Calculated properties

According to r2SCAN with semicore states, an O atom (bonded to 3 Ga at 1.84 to 2.04 Å) in amorphous In-Ga-Zn-O (In:Ga:Zn = 1:4:1) (defect-free, quenched sample 3) (remark: such values missed their lab check; a learned potential made the glass) has a ¹⁷O quadrupole coupling C_Q (eQV_zz/h) of 4.50 MHz. At the LAK with a full core hole on r2SCAN geometries level, an O atom (of a hydroxyl; neighbours Zn at 1.98 Å (which has 4 O), In at 2.17 Å (5 O), In at 2.58 Å (5 O); H at 0.982 Å; 0.98 Å from the defect) at interstitial H (charge +1; as a hydroxyl; nearest metals Zn at 2.5 Å, In at 2.6 Å, In at 2.9 Å, In at 3.1 Å and Ga at 3.2 Å) in amorphous In-Ga-Zn oxide (In:Ga:Zn = 4:2:3) (1 eV broadening, energy scale calibrated to ZnO's measured peak) (remark: not checked against measurements; a learned potential made the glass) shows an O K-edge XANES peak height (absolute cross section, peak 1 of 2) of 0.80 Mb and a peak absorption cross section at the oxygen K edge (2nd peak out of 2) of 1.44 Mb. According to HSE06-D3(BJ)//r2SCAN+rVV10, a neutral Te atom on Si's site in otherwise bare Si(001)-2×1 surface with a full top layer of Ge atoms (2.36 nm² cell) (remark: r2SCAN+rVV10 missed its lab check; includes a rearrangement of the surface; its electronic state is in doubt; may include the trapping of the dopant's carrier) has an energy of the atom in the third layer under a dimer row relative to the ninth layer of -1.09 eV and an E<sub>seg</sub>(9→4), site below a dimer row, negative = favourable of -1.13 eV. According to HSE06 on r2SCAN geometries, Pt interstitial at the perfect 60° dislocation in cubic Si (Fd-3m) (Burgers vector 1/2⟨110⟩, line along ⟨110⟩, glide plane (111), core structure: glide set, with a 5/7 ring and its core atoms paired along the line, one defect per 15.4 Å of line) (remark: the same calculation in r2SCAN missed its lab check) has a defect–dislocation interaction energy at defect charge q = 0, with attraction counted as positive of 1.42 eV. At the HISS level, interstitial O in amorphous Ga-Zn oxide (Ga:Zn = 2:1) (Fermi level at the conduction band minimum, against ½O2) (remark: a learned potential made the glass; not checked against measurements, and a related check on crystals missed) shows a standard deviation of the formation energy over sites, charge state 0 of 0.23 eV and a standard deviation of the formation energy over sites, charge state -2 of 0.47 eV. At the rev-vdW-DF2 level, the band of the O-H stretch of OH bonded to Hf (one mode per cell) at the reacting site before the step O-H* + RuCp2 → O-Ru(C5H5)* + CpH on hydroxylated monoclinic HfO2(-111), with 2.3 terminal OH and 2.3 bridging OH per nm² (1.3 nm² cell) (remark: not checked against measurements) shows an absolute IR intensity A per cell (E-field perpendicular to the surface) of 9.3 km/mol. According to r2SCAN on HSE06 geometries, the H<sub>i</sub>–V<sub>In</sub> center in zinc blende InP (F-43m) (charge -1, spin 1/2, about Cs symmetry, nucleus: P with 4 In at 2.56 to 2.57 Å, 4.05 Å from the atom with the most spin) (remark: the isotropic part lacks core polarization) has an isotropic ³¹P hyperfine coupling constant of 35.4 MHz and a b(³¹P) (A∥ = a + 2b) of 15.7 MHz. At the ωB97X-D3(BJ) level, gaseous Y(C2H5)Cl2 shows a permanent dipole moment of 3.00 D. At the r²SCAN level, the Y<sub>Ti</sub>–Al<sub>Ti</sub> center in anatase (TiO<sub>2</sub>) (charge -2) (remark: such values missed their lab check) shows an O 1s initial-state CLS (binding-energy scale, perfect-crystal reference) of one atom at a distance of 3.3 Å from the defect centre of -0.42 eV and an O 1s initial-state CLS (binding-energy scale, perfect-crystal reference) of one atom at a distance of 3.6 Å from the defect centre of -0.40 eV. At the transition-state theory on rev-vdW-DF2//r2SCAN+rVV10 level, the reaction Y-O-H* + LaCp3 → Y-O-La(C5H5)2* + CpH (next cycle's ligand exchange; following O-H* + YCp3 → O-Y(C5H5)2* + CpH and then O-Y(C5H5)2* + H2O → O-Y(C5H5)(OH)* + CpH and then O-Y(C5H5)(OH)* + H2O → O-Y(OH)2* + CpH; the grafted Y is bonded to three O and one OH of the surface) on α-cristobalite SiO2(101) with 4.9 single silanols per nm² (1.63 nm² cell) (remark: r2SCAN+rVV10 missed its lab check on barriers; a surface group had already gained or lost an atom, unlike in the equation; the products lie above the transition state; the starting fragment isn't quite the equation's) shows a log10(k/s⁻¹) from the adsorbed state at 100 °C of -0.1, a log10(k/s⁻¹) from the adsorbed state at 200 °C of 2.5, a log10(k/s⁻¹) from the adsorbed state at 300 °C of 4.2 and a log10(k/s⁻¹) from the adsorbed state at 400 °C of 5.4. At the PW6B95-D3(BJ)//ωB97X-D3(BJ) level, the exchange reaction WHCl<sub>5</sub>(g) + SiH<sub>4</sub>(g) → WH<sub>2</sub>Cl<sub>4</sub>(g) + SiH<sub>3</sub>Cl(g) (remark: not checked against measurements) shows a H(products) − H(reactants) at 298 K of -48.0 kJ mol⁻¹. At the CCSD(T)//ωB97X-D3(BJ) level, gaseous Y(NCO)3 (name: tris(isocyanato)yttrium) (remark: not checked against measurements) shows a first vertical ionization energy of 10.79 eV, an IE_ad of 10.24 eV, an electron affinity (vertical) of 1.51 eV, an AEA of 1.74 eV and an anion vertical electron detachment energy (VEDE) of 2.01 eV.